Computed values

* Sr₂CrF₆ (No. 139): r2SCAN+U E_form -3.60 eV atom⁻¹
* Cs₄ThO₄ (No. 139): r2SCAN E_form -2.06 eV atom⁻¹
* Fe₃VO₆ (No. 33): r2SCAN+U E_form -1.87 eV atom⁻¹
* manganese oxyhydroxide (No. 9): r2SCAN+U+rVV10 E_form -1.65 eV atom⁻¹; vs experiment: MnO(OH) (monoclinic, P21/c): formation enthalpy -577 kJ/mol, or -1.5 eV/atom (298 K)
* TaFeP (Pnma): PBEsol E_form -0.97 eV atom⁻¹
* lithium orthoantimonate (No. 13): r2SCAN E_form -2.02 eV atom⁻¹
* La₃YSe₆ (No. 167): r2SCAN+rVV10 E_form -2.27 eV atom⁻¹
* CsPH₂ (No. 4): r2SCAN E_form -0.38 eV atom⁻¹
* Li₁₀Tl₅Bi₃Sb₂ (No. 166): PBE E_form -0.40 eV atom⁻¹
* marcasite-type manganese diantimonide (No. 58): r2SCAN+rVV10 E_form -0.13 eV atom⁻¹
* ZnAl₃ZrN₅ (No. 160): HSE06 E_form -1.29 eV atom⁻¹
* MnCr₂VO₈ (No. 44): r2SCAN+U E_form -2.13 eV atom⁻¹